## cubic manganese arsenide (Mn<sub>2</sub>As) [F-43m, #216], (110) surface plane, slab thickness = 7.7 Å
LDA results
remark: doubtful
electronic DOS in a window of about ±0.2 eV centered on the Fermi energy: 0.830 states/eV per atom
electron spin polarization in an energy window around E<sub>F</sub>: 38.73 %
largest atomic spin magnetic moment: 2.498 μB